Task: estimate the r²SCAN result for Fe_i in amorphous Al2O3 (charge state -1, averaged over the lowest-energy site in each cell) (remark: this method missed its lab check; a learned potential made the glass).
Answer: distance from Fe to its nearest atom 1.99 Å